- silicon carbodiimide nitride (Aea2), Zn_Si center: hybrid DFT (HSE06) (remark: this charge state isn't settled) minimum Zn–N interatomic distance in charge state -4 1.94 Å, distance of the Zn atom from the lattice site, charge -4 0.17 Å